DFT results

| Compound | Symmetry | Case | Theory | Remark | Result |
|---|---|---|---|---|---|
| monoclinic HfNbIr<sub>2</sub>O<sub>8</sub> | C2/m | - | LDA (VWN) | - | electronic density of states near the Fermi level (within about 0.4 eV) 0.318 states/eV per atom |
| Ti<sub>3</sub>C<sub>2</sub>Si MAX phase | - | - | GGA-PBEsol | - | electronic density of states near the Fermi level (within about 0.4 eV) 0.300 states/eV per atom |
| trigonal Zr<sub>8</sub>Mo<sub>4</sub>CN<sub>3</sub> | P-3m1 | at 16 GPa | GGA-PBE | - | electronic density of states near the Fermi level (within about 0.4 eV) 0.852 states/eV per atom |
| Cd4Sn2S4TeSe | Amm2 | - | GGA-PBE | doubtful | electronic density of states near the Fermi level (within about 0.4 eV) 0.166 states/eV per atom |
| orthorhombic In<sub>2</sub>Ga | Fmmm | Fmm2 configuration | LDA | - | electronic density of states near the Fermi level (within about 0.4 eV) 0.415 states/eV per atom; E − E(Fmmm ordering) 0.000 meV atom⁻¹ |
| monoclinic Ni<sub>3</sub>GeSi<sub>2</sub> | Pm | under uniaxial strain of +2% in the [001] direction, other dimensions fixed | GGA-PBEsol | - | electronic density of states near the Fermi level (within about 0.4 eV) 0.320 states/eV per atom; energy relative to the unstrained structure 4.200 meV atom⁻¹; uniaxial tensile stress (negative in compression) 5.409 GPa |
| Ir2RuPtSi8 | Pmm2 | - | r²SCAN | - | electronic density of states near the Fermi level (within about 0.4 eV) 0.332 states/eV per atom |
| cubic NaSn<sub>2</sub> | Fd-3m | - | GGA-PBEsol | doubtful | electronic density of states near the Fermi level (within about 0.4 eV) 0.566 states/eV per atom |
| monoclinic In<sub>2</sub>Ga<sub>3</sub>AlP<sub>6</sub> | Cm | at 9 GPa | GGA-PBEsol | doubtful: the average over energy may be far from the value at the Fermi level itself, and can even change the other way | electronic density of states near the Fermi level (within about 0.4 eV) 0.281 states/eV per atom |
| rhombohedral Ta<sub>8</sub>C<sub>5</sub> | R-3m | - | GGA-PBE | - | electronic density of states near the Fermi level (within about 0.4 eV) 0.433 states/eV per atom |
| geversite (platinum diantimonide) | - | - | GGA-PBEsol | doubtful | electronic density of states near the Fermi level (within about 0.4 eV) 0.155 states/eV per atom |
| BeVMn | Ama2 | - | GGA-PBEsol | - | electronic density of states near the Fermi level (within about 0.4 eV) 0.849 states/eV per atom |